DFT results

According to r2SCAN meta-GGA, ordered Ba<sub>0.5</sub>Ca<sub>0.5</sub>Zn (space group No. 38) has an absorption of a small sphere in water (400 to 700 nm) of 37 μm²/μm³ and an absorption of a small sphere in water (700 to 1350 nm) of 7.0 μm²/μm³.

At the r2SCAN meta-GGA level, intermetallic Ca<sub>5</sub>YZn<sub>6</sub> (space group No. 65) shows an absorption of a small sphere in water (400 to 700 nm) of 26 μm²/μm³ and an absorption of a small sphere in water (700 to 1350 nm) of 8.3 μm²/μm³.

At the r2SCAN meta-GGA level, NbIrP (space group P-62m) shows an absorption of a small sphere in water (400 to 700 nm) of 11 μm²/μm³ and an absorption of a small sphere in water (700 to 1350 nm) of 3.9 μm²/μm³.

According to r2SCAN meta-GGA, chromium hafnium nitride (CrHfN) (space group No. 129) has an absorption of a small sphere in water (400 to 700 nm) of 14 μm²/μm³ and an absorption of a small sphere in water (700 to 1350 nm) of 6.5 μm²/μm³.

At the r2SCAN meta-GGA level, La2IrCuSn4 (space group Amm2) shows an absorption of a small sphere in water (400 to 700 nm) of 15 μm²/μm³ and an absorption of a small sphere in water (700 to 1350 nm) of 5.8 μm²/μm³.

According to r2SCAN meta-GGA, PuRhHg (space group Cmcm) has an absorption of a small sphere in water (400 to 700 nm) of 15 μm²/μm³ and an absorption of a small sphere in water (700 to 1350 nm) of 4.5 μm²/μm³.

At the r2SCAN meta-GGA level, calcium yttrium iridium germanide (CaYIrGe<sub>2</sub>) (space group No. 12) shows an absorption of a small sphere in water (400 to 700 nm) of 14 μm²/μm³ and an absorption of a small sphere in water (700 to 1350 nm) of 6.9 μm²/μm³.

At the r2SCAN+rVV10 level, AgCu<sub>2</sub>AsTe<sub>4</sub> (space group No. 121) shows an absorption of a small sphere in water (400 to 700 nm) of 15 μm²/μm³ and an absorption of a small sphere in water (700 to 1350 nm) of 7.3 μm²/μm³.

At the r2SCAN meta-GGA level, intermetallic Y<sub>2</sub>Pd (space group No. 139) shows an absorption of a small sphere in water (400 to 700 nm) of 25 μm²/μm³ and an absorption of a small sphere in water (700 to 1350 nm) of 5.7 μm²/μm³.

According to r2SCAN+rVV10, Cu<sub>5</sub>SeS<sub>2</sub> (space group No. 139) has an absorption of a small sphere in water (400 to 700 nm) of 8.5 μm²/μm³ and an absorption of a small sphere in water (700 to 1350 nm) of 8.9 μm²/μm³.

At the r2SCAN meta-GGA level, intermetallic YSc<sub>3</sub>Pd<sub>4</sub> (space group No. 123) shows an absorption of a small sphere in water (400 to 700 nm) of 32 μm²/μm³ and an absorption of a small sphere in water (700 to 1350 nm) of 6.7 μm²/μm³.

According to r2SCAN meta-GGA, lanthanum iridium indium germanide (LaIr<sub>4</sub>In<sub>2</sub>Ge<sub>4</sub>) (space group No. 121) has an absorption of a small sphere in water (400 to 700 nm) of 7.1 μm²/μm³ and an absorption of a small sphere in water (700 to 1350 nm) of 2.4 μm²/μm³.

According to r2SCAN meta-GGA, intermetallic NiCu<sub>4</sub>Au<sub>3</sub> (space group No. 139) has an absorption of a small sphere in water (400 to 700 nm) of 22 μm²/μm³ and an absorption of a small sphere in water (700 to 1350 nm) of 3.4 μm²/μm³.

At the r2SCAN meta-GGA level, intermetallic BaPdPtSn<sub>2</sub> (space group No. 119) shows an absorption of a small sphere in water (400 to 700 nm) of 26 μm²/μm³ and an absorption of a small sphere in water (700 to 1350 nm) of 7.9 μm²/μm³.

At the r2SCAN meta-GGA level, Y3NbPt12 (space group P4/mmm) shows an absorption of a small sphere in water (400 to 700 nm) of 8.0 μm²/μm³ and an absorption of a small sphere in water (700 to 1350 nm) of 2.9 μm²/μm³.

At the r2SCAN meta-GGA level, Ra2BiIrO6 (space group Fm-3m) shows an absorption of a small sphere in water (400 to 700 nm) of 4.9 μm²/μm³ and an absorption of a small sphere in water (700 to 1350 nm) of 0.89 μm²/μm³.

According to r2SCAN meta-GGA, lanthanum magnesium palladium germanide (La<sub>2</sub>MgPd<sub>4</sub>Ge<sub>3</sub>) (space group No. 115) has an absorption of a small sphere in water (400 to 700 nm) of 23 μm²/μm³ and an absorption of a small sphere in water (700 to 1350 nm) of 7.7 μm²/μm³.

According to r2SCAN meta-GGA, Mn2NbGa (space group P4/mmm) has an absorption of a small sphere in water (400 to 700 nm) of 9.7 μm²/μm³ and an absorption of a small sphere in water (700 to 1350 nm) of 3.3 μm²/μm³.

At the r2SCAN meta-GGA level, intermetallic YCuIn (space group No. 194) shows an absorption of a small sphere in water (400 to 700 nm) of 25 μm²/μm³ and an absorption of a small sphere in water (700 to 1350 nm) of 7.2 μm²/μm³.

According to r2SCAN meta-GGA, intermetallic Ta<sub>6</sub>MoOs (space group No. 139) has an absorption of a small sphere in water (400 to 700 nm) of 12 μm²/μm³ and an absorption of a small sphere in water (700 to 1350 nm) of 4.9 μm²/μm³.

According to r2SCAN meta-GGA, intermetallic LaMg<sub>2</sub>Cu<sub>2</sub> (space group No. 12) has an absorption of a small sphere in water (400 to 700 nm) of 24 μm²/μm³ and an absorption of a small sphere in water (700 to 1350 nm) of 5.0 μm²/μm³.

According to r2SCAN+rVV10, barium palladium gold antimonide (Ba<sub>2</sub>PdAuSb<sub>2</sub>) (space group No. 187) has an absorption of a small sphere in water (400 to 700 nm) of 19 μm²/μm³ and an absorption of a small sphere in water (700 to 1350 nm) of 7.7 μm²/μm³.

At the r2SCAN meta-GGA level, intermetallic LaMgCu<sub>10</sub> (space group No. 47) shows an absorption of a small sphere in water (400 to 700 nm) of 21 μm²/μm³ and an absorption of a small sphere in water (700 to 1350 nm) of 3.3 μm²/μm³.

According to r2SCAN meta-GGA, Ti3MoGa (space group Cmcm) has an absorption of a small sphere in water (400 to 700 nm) of 11 μm²/μm³ and an absorption of a small sphere in water (700 to 1350 nm) of 3.4 μm²/μm³.

According to r2SCAN meta-GGA, intermetallic RuGa (space group No. 12) has an absorption of a small sphere in water (400 to 700 nm) of 13 μm²/μm³ and an absorption of a small sphere in water (700 to 1350 nm) of 3.7 μm²/μm³.

According to r2SCAN meta-GGA, YRu2RhGa4 (space group R-3m) has an absorption of a small sphere in water (400 to 700 nm) of 16 μm²/μm³ and an absorption of a small sphere in water (700 to 1350 nm) of 5.1 μm²/μm³.

At the r2SCAN meta-GGA level, La2Al3 (space group Fdd2) shows an absorption of a small sphere in water (400 to 700 nm) of 16 μm²/μm³ and an absorption of a small sphere in water (700 to 1350 nm) of 4.4 μm²/μm³.

At the r2SCAN meta-GGA level, intermetallic Ti<sub>2</sub>Pd<sub>5</sub>Pt<sub>5</sub> (space group No. 12) shows an absorption of a small sphere in water (400 to 700 nm) of 8.4 μm²/μm³ and an absorption of a small sphere in water (700 to 1350 nm) of 3.0 μm²/μm³.

According to r2SCAN meta-GGA, intermetallic RhPd<sub>6</sub>Ag (space group No. 123) has an absorption of a small sphere in water (400 to 700 nm) of 15 μm²/μm³ and an absorption of a small sphere in water (700 to 1350 nm) of 2.9 μm²/μm³.

According to r2SCAN meta-GGA, intermetallic Ta<sub>2</sub>NbMo (space group No. 216) has an absorption of a small sphere in water (400 to 700 nm) of 12 μm²/μm³ and an absorption of a small sphere in water (700 to 1350 nm) of 5.1 μm²/μm³.

According to r2SCAN meta-GGA, intermetallic Y<sub>2</sub>ScAg (space group No. 44) has an absorption of a small sphere in water (400 to 700 nm) of 24 μm²/μm³ and an absorption of a small sphere in water (700 to 1350 nm) of 7.5 μm²/μm³.

At the r2SCAN+rVV10 level, La<sub>2</sub>PI<sub>2</sub> (space group No. 164) shows an absorption of a small sphere in water (400 to 700 nm) of 8.1 μm²/μm³ and an absorption of a small sphere in water (700 to 1350 nm) of 13 μm²/μm³.